- cubic GaP (space group F4̄3m), Ga-site Mg impurity at the Lomer edge dislocation with P core, Burgers vector 1/2⟨110⟩, line along ⟨110⟩, glide plane (001), core structure: 5/7 ring, one defect per 15.4 Å of line: HSE06 on r2SCAN geometries (remark: the same calculation in r2SCAN missed its lab check in Si; includes the potential of a charged line, which depends on the cell; the crystal between the cell's cores is strongly sheared) binding energy to the dislocation in charge state -1 (positive = attractive) 1.35 eV
- AlAs (space group F-43m), Al vacancy at the Al core of the 90° Shockley partial, Burgers vector 1/6⟨112⟩, line along ⟨110⟩, glide plane (111), core structure: glide set, with the double-period reconstruction, one defect per 16.1 Å of line: HSE06 on r2SCAN geometries (remark: the same calculation in r2SCAN missed its lab check in Si; includes the potential of a charged line, which depends on the cell) defect–dislocation binding energy at EF = EV + 0.94 eV, positive for attraction 3.78 eV, defect–dislocation binding energy at EF = EV + 1.68 eV, positive for attraction 1.35 eV